According to HSE06 on r2SCAN geometries, a Zn atom (bonded to 3 O; to 4 O without the defect; 2.56 Å from the defect) at an O vacancy (charge 0; the missing O was bonded to 2 Ga and 1 Zn; nearest metals Ga at 1.6 Å, Ga at 1.7 Å, Zn at 2.6 Å, Ga at 3.3 Å and Zn at 3.5 Å) in a-InGaZnO4 at a low density of 5.24 g/cm³ (remark: such values missed their lab check; a learned potential made the glass) has a nuclear quadrupole coupling constant C_Q of ⁶⁷Zn of 45.7 MHz.